Simulation summary

optB88-vdW//rev-vdW-DF2 gives the reaction CCHCH2CCCHCHC* → CCH2CHC* + CCHCHC* on Rh(211) precovered with 5.6 O per nm² (1.07 nm² cell) (remark: the same calculation in rev-vdW-DF2 missed its lab check on clean surfaces' barriers; the barrier may be too high, as the path starts above the reactants' lowest state; the saddle has no imaginary mode on a rigid slab; the surface itself rearranges; the layer rearranges into a higher form than its reference, and a lower one may exist; the search may have missed a lower arrangement of the layer) an ETS(covered) − ETS(clean), both relative to the gas phase of 1.18 eV.
PBEsol ΔSCF on r2SCAN+rVV10 geometries gives a surface F atom (bonded to Al; 0.1 Å below the adsorbate-free surface's top heavy atom; F-Al 1.66 Å; one of 3 alike) beside intact adsorbed SiH4 on AlN(0001), with three F for every four top Al atoms (coverage 1.00 per nm²) (remark: its lab check passed, but had no case like this; the slab has an unscreened polarization field; the slab's own field lowers the top's lines by roughly 0.55 eV against the substrate's; a bond of the surface opens) a BE(F 1s) relative to E_vac of the surface prior to adsorption (single-line experimental calibration) of 690.29 eV.
PBEsol (partly with r2SCAN force constants) + T-matrix and Boltzmann transport predicts that La on C's site in C in Fd-3m (neutral, 1 unpaired electron, 1e20 defects/cm³) (remark: the same calculation in r2SCAN missed its lab check; leaves out scattering by the defect's spin or reorientation; rough, as its electronic state depends on the k-points; the force constants are rough; sensitive to a small gap between the defect's levels) has an average mass-only phonon-defect scattering rate at 4 THz of 11 ns⁻¹, an average mass-only phonon-defect scattering rate at 6 THz of 360 ns⁻¹, an average mass-only phonon-defect scattering rate at 8 THz of 510 ns⁻¹, an average mass-only phonon-defect scattering rate at 12 THz of 85 ns⁻¹, an average mass-only phonon-defect scattering rate at 16 THz of 57 ns⁻¹ and an average mass-only phonon-defect scattering rate at 24 THz of 80 ns⁻¹.
LDA gives layered hexagonal AlN alloyed with Li and P (16.7% and 16.7% of the cation sublattice, respectively), flat layers imposed (zero stress, one Al32Li8P8N48 special quasirandom structure (SQS)) (remark: not checked against measurements) an energy relative to the wurtzite phase of 161.0 meV per formula unit.
LAK on r2SCAN geometries gives an O atom (bonded to 1 Ga and 2 Zn; 3.67 Å from the defect) at interstitial H (charge -1; as H on metal; nearest metals Zn at 1.7 Å, Ga at 1.8 Å, Zn at 2.2 Å, Zn at 3.0 Å and Zn at 3.1 Å) in amorphous gallium zinc oxide with an atomic Ga:Zn ratio of 1:5 (remark: such values missed their lab check; a learned potential made the glass; usually not the lowest form at this charge) a C_Q (e²qQ/h) of ¹⁷O of 2.81 MHz.
r2SCAN+rVV10 gives the band of the Si-H stretch of SiH3 bonded to Si (the higher in wavenumber of 2 such; one mode per cell) at the reacting site after the step Si2H6(g) → Si2H5* + H* (at neighbouring atoms of two dimers in one row (bare Ge and bare Ge)) on clean, 2×1-reconstructed (001) face of germanium (2.6 nm² per periodic cell) (remark: not checked against measurements; the product may have lower forms) an IR band intensity per simulation cell (electric field along the surface normal) of 1.0 km/mol.
r²SCAN predicts that polar o-HfO2 co-doped on the cation sublattice with Y (6.25%) and W (3.12%) (zero stress, single Hf29Y2WO64 SQS, single domain, axis 1 ∥ long axis, axis 3 ∥ P (fluorite reference)) (remark: not checked against measurements) has a stiffness tensor element c44 of 93 GPa, a stiffness tensor element c55 of 87 GPa and a stiffness tensor element c66 of 128 GPa.
RPBE//rev-vdW-DF2 predicts that the reaction Ta((CH3)3CN)(N(CH3)2)N* + H* → Ta((CH3)3CN)N* + HN(CH3)2* on N-terminated ε-TaN(10-11) (remark: this method puts whole depositions too far uphill) has a surface reaction energy ΔE, each adsorbate in its own cell of 0.75 eV.